formula, space group, system, functional, remark, result
cubic Al₂Ca, Fd3̄m, "off-stoichiometric, +0.2 at.% Al", PBEsol + transition-state theory with r2SCAN vibrations, the same calculation in r2SCAN missed its lab check on diffusion in compounds; a lower path may exist, "diffusion activation energy Q of Ca for net transport, not tracer diffusion, at 300 °C 1.45 eV; log10 of the mass-transport (non-tracer) diffusion coefficient of Ca in cm²/s at 100 °C -23.8; log10 of the mass-transport (non-tracer) diffusion coefficient of Ca in cm²/s at 300 °C -17.0; log10 of the mass-transport (non-tracer) diffusion coefficient of Ca in cm²/s at 400 °C -15.1"
CaSi2, R-3m, 0.2 at.% excess Si, r2SCAN + transition-state theory with r2SCAN vibrations, this method missed its lab check on diffusion in compounds; a lower path may exist, "activation energy for net-transport (non-tracer) diffusion of Ca along the c axis at 300 °C 4.71 eV; log10 of the mass-transport (non-tracer) diffusion coefficient of Ca along the c axis in cm²/s at 100 °C -62.3; log10 of the mass-transport (non-tracer) diffusion coefficient of Ca along the c axis in cm²/s at 300 °C -40.0; log10 of the mass-transport (non-tracer) diffusion coefficient of Ca along the c axis in cm²/s at 400 °C -33.9; D_0 of Ca for net transport (not tracer), ∥ c 30 cm²/s; activation volume ΔV* of the net-transport diffusion coefficient of Ca along c (not the tracer coefficient) 2.26 atomic volumes"
Al4Ca, I4/mmm, 0.2 at.% excess Ca, r2SCAN + transition-state theory with r2SCAN vibrations, this method missed its lab check on diffusion in compounds; a lower path may exist, "activation energy for net-transport (non-tracer) diffusion of Ca in the basal plane at 300 °C 1.46 eV; log10 of the mass-transport (not tracer) diffusion coefficient of Ca in cm²/s at 100 °C in the basal plane -23.7; log10 of the mass-transport (not tracer) diffusion coefficient of Ca in cm²/s at 300 °C in the basal plane -16.8; log10 of the mass-transport (not tracer) diffusion coefficient of Ca in cm²/s at 400 °C in the basal plane -14.8; in-plane (basal) D_0 for net mass transport of Ca, non-tracer 0.0001 cm²/s; ΔV* for Ca diffusion ⊥ c (net transport, not tracer) 0.68 atomic volumes"